When Hf$_\text{i}$ in diamond cubic Si (charge +1, spin 3/2, about Td symmetry, nucleus: Hf with 10 Si at 2.51 to 2.80 Å, part of the defect and with the most spin) is calculated with DD-PBE0 on HSE06 geometries, the Voronoi spin population of the atom is 0.687 electrons.